Relaxed structures from a DFT study of SiH3SiH2 adsorbed on Si-terminated TaSi2(10-12) precovered with 6.5 I per nm²

They can include metastable forms and reference structures, such as a clean host or a free molecule. Learned potentials proposed many of the starting structures, and made any amorphous part.

A slab (H5I10Si62Ta27), relaxed in rev-vdW-DF2 with the first 45 atoms held:
104
Lattice="14.3049 0 0 -4.6427 10.6756 0 0 0 25" pbc="T T F"
Si 10.787 1.638 6
Si 6.519 2.264 6.038
Si -0.298 5.197 6
Si 9.74 5.822 6.038
Si 2.923 8.755 6
Si -1.344 9.381 6.038
Si 13.721 0.529 6.488
Si 2.636 4.087 6.488
Si 5.857 7.646 6.488
Ta 8.317 0.564 6.88
Si 4.068 1.101 6.86
Ta 11.538 4.123 6.88
Si 7.289 4.66 6.86
Ta 0.454 7.681 6.88
Si 10.509 8.218 6.86
Ta 0.257 3.004 7.31
Ta 3.478 6.563 7.31
Ta 6.698 10.121 7.31
Ta 1.67 0.107 7.74
Ta 4.891 3.665 7.74
Ta 8.112 7.224 7.74
Si 9.069 3.049 7.759
Si -2.015 6.607 7.759
Si 1.205 10.166 7.759
Si 12.182 1.921 8.132
Si 1.098 5.48 8.132
Si 4.319 9.038 8.132
Si 6.761 2.045 8.581
Si 2.493 2.671 8.62
Si 9.981 5.604 8.581
Si 5.714 6.229 8.62
Si -1.103 9.162 8.581
Si 8.935 9.788 8.62
Si 9.695 0.936 9.069
Si -1.389 4.494 9.069
Si 1.831 8.053 9.069
Si 0.042 1.508 9.442
Si 3.263 5.067 9.442
Si 6.483 8.625 9.442
Ta 4.291 0.971 9.461
Ta 7.512 4.53 9.461
Ta 10.733 8.088 9.461
Ta 10.536 3.411 9.891
Ta -0.548 6.97 9.891
Ta 2.672 10.528 9.891
Ta 11.949 0.53 10.322
Si 5.041 3.462 10.313
Si 8.283 6.992 10.334
Ta 4.095 7.628 10.343
Si -2.824 10.553 10.312
Ta 0.864 4.095 10.368
Si 8.195 2.325 10.698
Si 11.361 5.895 10.704
Si 0.263 9.417 10.689
Si 2.748 2.438 11.106
Si 12.804 3.107 11.187
Si 5.923 5.976 11.237
Si 1.725 6.695 11.217
Si 9.123 9.544 11.226
Si 4.928 10.227 11.152
Si 5.706 1.36 11.64
Si 8.842 4.853 11.667
Si -2.234 8.451 11.712
Ta 0.27 1.401 11.991
Ta 3.481 4.903 12.007
Ta 6.753 8.567 11.963
Si 10.372 1.91 12.131
Si -0.826 5.451 12.11
Si 2.46 8.997 12.109
Ta 3.274 0.236 12.401
Ta 6.535 3.722 12.436
Ta 9.785 7.266 12.503
Ta 7.978 0.869 12.809
Ta 11.105 4.458 12.839
Ta -0.01 8.077 12.933
Si 12.193 0.365 12.997
Si 4.48 8.027 12.956
Si 1.512 3.339 13.117
Si 7.361 6.421 13.239
Si 4.096 2.667 13.338
Si 1.208 5.622 13.329
Si -3.846 9.844 13.255
Si 1.015 10.391 13.412
Si 12.793 2.645 13.738
Si 8.92 3.144 13.819
Si -2.17 6.749 13.791
Si 5.383 10.158 13.85
H 5.959 3.597 14.217
H 9.718 7.298 14.376
Si 9.564 5.598 14.548
I 4.246 6.054 14.558
H 11.122 4.646 14.666
Si 7.247 4.686 14.737
I -1.491 9.748 15.004
I 1.18 7.288 15.45
I 6.802 0.574 15.48
I 9.197 9.809 15.532
I 3.53 2.846 15.922
H 9.487 5.742 16.025
I -0.639 2.861 16.095
H 6.835 4.661 16.166
I 5.602 9.272 16.24
I 9.697 2.543 16.284
I -2.21 6.622 16.469
